First-principles data

| formula | space group | theory | result |
|---|---|---|---|
| AcCmZr2O7 | Imma | DFT-r2SCAN | electron density of states mass 0.62 m_e; effective density of conduction states at 300 K 1.2e+19 per cm³; distance to the next conduction band of its spin 0.45 eV; hole mass 8.2 m_e; hole density of states mass 12 m_e; effective density of valence states at 300 K 1.1e+21 per cm³ |
| HfZrZn2 | P4/mmm | DFT-r2SCAN | reflectance (450 nm) 55 %; reflectance (550 nm) 57 %; reflectance (633 nm) 55 %; reflectance (650 nm) 54 % |
| SrY3In2 | Pmc2_1 | DFT-r2SCAN | formation energy -0.4 eV/atom |
| La5InSn3 | P6_3/mcm | DFT-r2SCAN | formation energy -0.8 eV/atom |
| InAl4Se7 | Pmn2_1 | r2SCAN+rVV10 | net magnetic moment 0.0 μB/atom |
| CaRh6As4 | P-6m2 | DFT-r2SCAN | colour CIELAB (L*) 77; colour CIELAB (a*) -2; colour CIELAB (b*) -1; colour CIELAB (C*) 2 |
| Rb2Er2HfTe6 | C2/m | r2SCAN+rVV10 shifted to the HSE06 gap | refractive index at long wavelengths 2.62; electronic permittivity 6.88; refractive index at 589 nm 3.27; birefringence at long wavelengths 0.309; birefringence at 589 nm 0.877; onset of direct absorption at 1 per μm 2.14 eV |
| CaInSn | P6_3/mmc | DFT-r2SCAN | unscreened plasma energy of free electrons 1.57 eV; lowest plasmon 12.10 eV; sunlight absorbed by an opaque piece 46 %; daylight through a 10 nm film 14 %; width of hyperbolic range 0.00 eV; mean interband ε2 from 800 to 2500 nm 12 |